Computed values

compound, space group, functional, max. atomic moment [μ_B], saturation magnetic polarisation Js [T], Fermi-level spin polarization magnitude [%], energy by which FM order is favored over the best competing order [meV per magnetic atom]
Sc2Mn3Co, Cmcm, r2SCAN meta-GGA, 3.43, 0.30, 15, -99